DFT results

According to MACE-MPA-0 (machine-learned potential), Li2MnCl4 (I-42m, tetragonal) ((001) in-plane biaxial strain of +1.6%) has a volume per atom of 26.1 Å3/atom.